Simulation summary

| Compound | Case | Functional | Remark | Relative polar displacement (film center/bulk, along P_bulk) [%] | in-plane polar displacement of cations relative to anions at the film centre (magnitude) [Å] | Polar displacement of cations relative to anions at the film center, toward the positive surface [Å] |
|---|---|---|---|---|---|---|
| freestanding (111)-oriented HfO2 thin film 5 cation layers thick, cut from the ferroelectric orthorhombic Pca2_1 phase | P ∥ c, 1 HF(ads) per face, 45 Å² cell | r²SCAN+rVV10 | not checked against measurements | 73 | 0.212 | 0.066 |
| freestanding (001)-oriented ZrO2 thin film 3 cation layers thick, cut from the ferroelectric orthorhombic Pca2_1 phase | spontaneous polarization along c, (1×2) supercell, 1 O²⁻/53 Å² shifted from the − face to the + face | r²SCAN+rVV10 | not checked against measurements; it may have no barrier to the lower form; only metastable | 112 | 0.115 | 0.325 |